Q: What does r²SCAN give for Cu2Ti in I4/mmm, #139?
A: The electrons per atom (filled shells, Ti 3d) is 3.0, the band centre from the Fermi level (filled shells, Ti 3d) is -2.21 eV, the electrons per atom (filled shells, Cu 3d) is 9.7 and the band centre from the Fermi level (filled shells, Cu 3d) is -3.79 eV.